First-principles data

a vacuum-separated ZrO₂ (1̄01) slab containing 8 cation layers and constructed from the monoclinic structure (space group P21/c) (3 NH₃ adsorbed on each surface per 35 Å² cell) was studied in one-shot HSE06 on r2SCAN+rVV10 orbitals and geometries (remark: not checked against measurements), where its specific surface energy (mean of both faces, relative to the crystal and free NH3 at 0 K) equals 0.41 J m-2 and its E_rel w.r.t. monoclinic P21/c bulk and NH₃(g) at 0 K equals 114.3 meV per cation. Within one-shot HSE06 on r2SCAN+rVV10 orbitals and geometries, an unsupported (010) nanosheet of 10 cation layers taken from the θ polymorph of Al₂O₃ (C2/m) (indexed in a 11.8 × 2.9 × 5.6 Å basis, double-sided H₂O adsorption, 6 per side per 64 Å² cell) (remark: the same calculation in r2SCAN+rVV10 missed its lab check) is found to have a specific surface energy (mean of both faces, relative to the crystal and free H2O at 0 K) of -0.21 J m-2 and an average adsorption energy E_ads per H₂O molecule, referenced to the clean slab (negative if favourable) of -1.284 eV. Within PBEsol on r2SCAN+rVV10 geometries, a 6-cation-layer (0001) free-standing slab of La₂O₃ in the hexagonal P-3m1 phase (Miller indices refer to a 3.9 × 3.9 × 6.1 Å cell, 2×2 supercell, clean surfaces) (remark: not checked against measurements) is found to have a specific surface energy (mean of both faces) of 0.79 J m-2, a ΔE vs. bulk hexagonal (P-3m1) of 220.6 meV per cation and a magnitude of the vacuum potential step across the slab of 0.00 eV. a free-standing (010) slab of antipolar orthorhombic (Pbca) Hf₀.₅Zr₀.₅O₂ with 6 cation layers (indices based on a 10.0 × 5.2 × 5.1 Å unit cell, alternating Hf/Zr layers, 2 NH substituted for O per 51 Å² on each side) was studied in LDA on r2SCAN+rVV10 geometries (remark: not checked against measurements), where its specific surface energy (mean of both faces, relative to the crystal and free NH3 and H2O at 0 K) equals 2.39 J m-2, its excess energy over the bulk monoclinic (P21/c) polymorph and free NH₃ and H₂O molecules at 0 K equals 658.4 meV per cation and its polymorph energy of the bulk from which the slab was cut, measured from the monoclinic (P21/c) bulk equals 26.8 meV per cation. Within one-shot HSE06 on r2SCAN+rVV10 orbitals and geometries, an isolated slab of 4 cation layers cleaved from bulk rutile GeO₂ (P42/mnm) along the (110) plane (2×1 surface unit cell, area 36 Å², HCl adsorbed on both sides, 2 on each) (remark: not checked against measurements) is found to have a specific surface energy (mean of both faces, relative to the crystal and free HCl at 0 K) of 0.14 J m-2, an energy with respect to bulk rutile (P42/mnm) and gas-phase HCl at 0 K of 40.5 meV per cation and an average adsorption energy E_ads per HCl molecule, referenced to the clean slab (negative if favourable) of -0.986 eV. A (202̄1)-oriented surface of Co in P6₃/mmc, no. 194 (miscut from (101̄1), no reconstruction, short first interlayer spacing on the terrace, second-lowest-energy step-edge termination (PBEsol), minimum coordination number 6 at Co) was studied in r2SCAN+rVV10 on rescaled PBEsol geometries (remark: not checked against measurements; a single point with large forces left, so relaxing it would change the energy), where its specific surface energy equals 3.08 J m-2. Experimentally, Co (Fm-3m) has a mean surface energy of 2.282 J/m² (high temperature, near melting point). Within one-shot HSE06 on r2SCAN+rVV10 orbitals and geometries, a freestanding (100)-oriented tetragonal HfO₂ (P42/nmc) thin film with a thickness of 8 cation layers (Miller indices refer to a 3.6 × 3.6 × 5.2 Å cell, 2×1 supercell, clean surfaces) (remark: not checked against measurements; it may have no barrier to the lower form; only metastable) is found to have a specific surface energy (mean of both faces) of 1.65 J m-2 and a relative energy with the bulk monoclinic (P21/c) phase set to zero of 629.7 meV per cation. A (153)-oriented surface of TiN in Fm3̄m, no. 225 (unreconstructed, vicinal to Ti-terminated (111), second-lowest-energy step-edge termination (PBEsol, midway chemical potentials), least-coordinated atom Ti with 2 neighbours, stoichiometric) was studied in r2SCAN+rVV10 on rescaled PBEsol geometries (remark: not checked against measurements; run without spin, though a magnetic state lies lower), where its specific surface energy (chemical potentials midway between the pure elements' limits) equals 4.20 J m-2. a freestanding anatase (I41/amd) TiO₂ (100) slab with 8 cation layers (2×1, N-substituted faces, 2 × (2 N in place of 3 O) on each side per 72 Å² cell) was studied in PBEsol on r2SCAN+rVV10 geometries (remark: not checked against measurements), where its specific surface energy (mean of both faces, relative to the crystal and free NH3 and H2O at 0 K) equals 2.68 J m-2, its net energy cost per swap of 3 O in the bare film for 2 N, supplied by NH₃ with loss of H₂O (negative if downhill) equals 4.462 eV and its magnitude of the vacuum potential step across the slab equals 0.00 eV.